Simulation summary

1. GaN(0001), with three F for every four top Ga atoms, after adsorbing 7.6 HF per nm², 1.05 nm² cell: r2SCAN+rVV10 (remark: a rebuilt layer, which a real surface needn't reach; from a provisional projection; the polar slab has an unscreened field) mean ICOHP of the intact back bonds to Ga before the modification (lifted surface N bonded to 3 H of the added atoms) -5.46 eV, mean ICOHP of the intact back bonds to Ga after the modification (lifted surface N bonded to 3 H of the added atoms) -5.46 eV